Computed values

r2SCAN run on ordered Hf0.25Zr0.75Ru (space group #47) finished: interband part of Im ε(ω) at a photon energy of 3 eV = 19, interband part of Im ε(ω) at a photon energy of 5 eV = 14
r2SCAN run on Ca2 P3 Pd1 (space group #69) finished: interband part of Im ε(ω) at a photon energy of 3 eV = 14, interband part of Im ε(ω) at a photon energy of 5 eV = 7.5
r2SCAN run on Nb1 Pd9 Zn2 (space group #123) finished: interband part of Im ε(ω) at a photon energy of 3 eV = 16, interband part of Im ε(ω) at a photon energy of 5 eV = 6.0
r2SCAN run on V8 W3 Zr1 (space group #156) finished: interband part of Im ε(ω) at a photon energy of 3 eV = 21, interband part of Im ε(ω) at a photon energy of 5 eV = 16
r2SCAN run on La2Pt3Ge (space group Fmmm) finished: interband part of Im ε(ω) at a photon energy of 0.5 eV = 60, interband part of Im ε(ω) at a photon energy of 0.75 eV = 64, interband part of Im ε(ω) at a photon energy of 1 eV = 51, interband part of Im ε(ω) at a photon energy of 1.25 eV = 32, interband part of Im ε(ω) at a photon energy of 1.5 eV = 23, interband part of Im ε(ω) at a photon energy of 2 eV = 14
r2SCAN run on Sr2CaLaO4 (space group P2/m) finished: interband part of Im ε(ω) at a photon energy of 3 eV = 0.42, interband part of Im ε(ω) at a photon energy of 5 eV = 0.98
r2SCAN run on Zr6NbZn5 (space group Immm) finished: interband part of Im ε(ω) at a photon energy of 3 eV = 19, interband part of Im ε(ω) at a photon energy of 5 eV = 7.7
r2SCAN run on In1 La2 Pd2 (space group #127) finished: interband part of Im ε(ω) at a photon energy of 3 eV = 12, interband part of Im ε(ω) at a photon energy of 5 eV = 7.4
r2SCAN run on La5In (space group Cmmm) finished: interband part of Im ε(ω) at a photon energy of 3 eV = 7.7, interband part of Im ε(ω) at a photon energy of 5 eV = 4.7
r2SCAN run on In4 Mg2 Y3 (space group #12) finished: interband part of Im ε(ω) at a photon energy of 0.5 eV = 56, interband part of Im ε(ω) at a photon energy of 0.75 eV = 32, interband part of Im ε(ω) at a photon energy of 1 eV = 21, interband part of Im ε(ω) at a photon energy of 1.25 eV = 22, interband part of Im ε(ω) at a photon energy of 1.5 eV = 20, interband part of Im ε(ω) at a photon energy of 2 eV = 19
r2SCAN+rVV10 run on La4 P2 Sb1 Se1 (space group #10) finished: interband part of Im ε(ω) at a photon energy of 3 eV = 7.9, interband part of Im ε(ω) at a photon energy of 5 eV = 7.6
r2SCAN+rVV10 run on 1T-TiSe2 (space group P-3m1) finished: interband part of Im ε(ω) at a photon energy of 3 eV = 6.6, interband part of Im ε(ω) at a photon energy of 5 eV = 7.8
r2SCAN run on La2 Sn2 Sr1 (space group #127) finished: interband part of Im ε(ω) at a photon energy of 3 eV = 11, interband part of Im ε(ω) at a photon energy of 5 eV = 6.6
r2SCAN run on Sc4 Se3 Zn1 (space group #65) finished: interband part of Im ε(ω) at a photon energy of 3 eV = 5.4, interband part of Im ε(ω) at a photon energy of 5 eV = 6.6
r2SCAN run on B2 europium sulfide finished: interband part of Im ε(ω) at a photon energy of 3 eV = 5.2, interband part of Im ε(ω) at a photon energy of 5 eV = 4.8
r2SCAN+rVV10 run on As5 Y6 (space group #12) finished: interband part of Im ε(ω) at a photon energy of 3 eV = 8.4, interband part of Im ε(ω) at a photon energy of 5 eV = 8.6
r2SCAN run on molybdenum diboride (space group #194) finished: interband part of Im ε(ω) at a photon energy of 0.5 eV = 37, interband part of Im ε(ω) at a photon energy of 0.75 eV = 79, interband part of Im ε(ω) at a photon energy of 1 eV = 42, interband part of Im ε(ω) at a photon energy of 1.25 eV = 30, interband part of Im ε(ω) at a photon energy of 1.5 eV = 21, interband part of Im ε(ω) at a photon energy of 2 eV = 14
r2SCAN run on Co3SnB (space group Pm-3m) finished: interband part of Im ε(ω) at a photon energy of 3 eV = 6.6, interband part of Im ε(ω) at a photon energy of 5 eV = 16
r2SCAN run on Mn1 Pt1 Rh1 Ti1 (space group #216) finished: interband part of Im ε(ω) at a photon energy of 0.5 eV = 61, interband part of Im ε(ω) at a photon energy of 0.75 eV = 36, interband part of Im ε(ω) at a photon energy of 1 eV = 19, interband part of Im ε(ω) at a photon energy of 1.25 eV = 20, interband part of Im ε(ω) at a photon energy of 1.5 eV = 22, interband part of Im ε(ω) at a photon energy of 2 eV = 18
r2SCAN run on Fe5Ni2Ir (space group I4/mmm) finished: interband part of Im ε(ω) at a photon energy of 3 eV = 18, interband part of Im ε(ω) at a photon energy of 5 eV = 6.4
r2SCAN run on Al8 W3 (space group #12) finished: interband part of Im ε(ω) at a photon energy of 0.5 eV = 7.0, interband part of Im ε(ω) at a photon energy of 0.75 eV = 7.4, interband part of Im ε(ω) at a photon energy of 1 eV = 9.5, interband part of Im ε(ω) at a photon energy of 1.25 eV = 16, interband part of Im ε(ω) at a photon energy of 1.5 eV = 14, interband part of Im ε(ω) at a photon energy of 2 eV = 17
r2SCAN run on In1 Zn1 Zr4 (space group #12) finished: interband part of Im ε(ω) at a photon energy of 0.5 eV = 67, interband part of Im ε(ω) at a photon energy of 0.75 eV = 53, interband part of Im ε(ω) at a photon energy of 1 eV = 36, interband part of Im ε(ω) at a photon energy of 1.25 eV = 32, interband part of Im ε(ω) at a photon energy of 1.5 eV = 25, interband part of Im ε(ω) at a photon energy of 2 eV = 19
r2SCAN run on Mg2 Pt3 Ti2 (space group #160) finished: interband part of Im ε(ω) at a photon energy of 3 eV = 12, interband part of Im ε(ω) at a photon energy of 5 eV = 8.8
r2SCAN run on La2MgPd3Sn4 (space group P-4m2) finished: interband part of Im ε(ω) at a photon energy of 0.5 eV = 52, interband part of Im ε(ω) at a photon energy of 0.75 eV = 29, interband part of Im ε(ω) at a photon energy of 1 eV = 19, interband part of Im ε(ω) at a photon energy of 1.25 eV = 16, interband part of Im ε(ω) at a photon energy of 1.5 eV = 17, interband part of Im ε(ω) at a photon energy of 2 eV = 16